Ni2 Pt1 Zn1 in I4/mmm / r²SCAN / on-site magnetic moment m_Ni 0.62 Bohr magnetons / on-site magnetic moment m_Pt 0.24 Bohr magnetons
Cu1 Li2 Np1 Se4 in P2/m / r²SCAN / on-site magnetic moment m_Cu -0.32 Bohr magnetons / on-site magnetic moment m_Np 2.99 Bohr magnetons
Co1 Si64 in R-3m / r²SCAN / on-site magnetic moment m_Co 1.06 Bohr magnetons
FePd5 in R32 / r²SCAN / on-site magnetic moment m_Fe 3.61 Bohr magnetons
Ba1 Br8 Mn1 Sr2 in P2/m / r2SCAN+U+rVV10 / on-site magnetic moment m_Mn 4.58 Bohr magnetons
Ca1 F8 Li2 Pa1 in I-4 / r²SCAN / on-site magnetic moment m_Pa 0.82 Bohr magnetons
Ni2 Np1 O8 Pt1 in Cmmm / r2SCAN+U / on-site magnetic moment m_Ni 1.56 Bohr magnetons / on-site magnetic moment m_Pt 0.12 Bohr magnetons / on-site magnetic moment m_Np 1.12 Bohr magnetons
K3CePa3Se8 in R-3m / r2SCAN+rVV10 / on-site magnetic moment m_Ce 1.05 Bohr magnetons / on-site magnetic moment m_Pa 1.26 Bohr magnetons
Cr2 Pt9 V1 in P4/mmm / r²SCAN / on-site magnetic moment m_V 1.41 Bohr magnetons / on-site magnetic moment m_Cr 3.15 Bohr magnetons
Al4 Co3 Rh1 in P4/mmm / r²SCAN / on-site magnetic moment m_Rh -0.09 Bohr magnetons
Cr2 Si6 V1 in C222 / r²SCAN / on-site magnetic moment m_V 0.20 Bohr magnetons / on-site magnetic moment m_Cr 0.44 Bohr magnetons
Br6 Cr1 Cs2 Mg1 in C2/m / r2SCAN+U+rVV10 / on-site magnetic moment m_Cr 3.58 Bohr magnetons
La3 O6 Zn1 in Cmc2_1 / r²SCAN / on-site magnetic moment m_Zn 0.08 Bohr magnetons
Np3 Pu1 Rb4 Se8 in R-3m / r2SCAN+rVV10 / on-site magnetic moment m_Np 3.75 Bohr magnetons / on-site magnetic moment m_Pu 4.89 Bohr magnetons
In2 Pa1 Se4 Tl1 in P2/m / r2SCAN+rVV10 / on-site magnetic moment m_Pa 0.67 Bohr magnetons
Cl6 O1 S6 Ta2 U1 in P-1 / r2SCAN+rVV10 / on-site magnetic moment m_U 1.71 Bohr magnetons
In1 Nb2 Pd9 in P4/mmm / r²SCAN / on-site magnetic moment m_Nb 0.15 Bohr magnetons
Ga1 Ni1 Rh2 in Fm-3m / r²SCAN / on-site magnetic moment m_Rh 0.56 Bohr magnetons / on-site magnetic moment m_Ni 1.10 Bohr magnetons
B1 Fe4 Gd1 in P6/mmm / r²SCAN / on-site magnetic moment m_B -0.19 Bohr magnetons
Cr1 Mn8 Nb3 in Cm / r²SCAN / on-site magnetic moment m_Cr 3.20 Bohr magnetons
Cl2 F4 K2 Rh1 in I4/mmm / r²SCAN / on-site magnetic moment m_Rh 0.60 Bohr magnetons / on-site magnetic moment m_F 0.06 Bohr magnetons
Mg2NiSbO6 in P21/m / r2SCAN+U / on-site magnetic moment m_Ni 1.11 Bohr magnetons
As1 Cu2 Mn1 O6 in P1 / r2SCAN+U / on-site magnetic moment m_Mn 3.96 Bohr magnetons
B6 Co21 V2 in Fm-3m / r²SCAN / on-site magnetic moment m_V -0.80 Bohr magnetons / on-site magnetic moment m_B -0.08 Bohr magnetons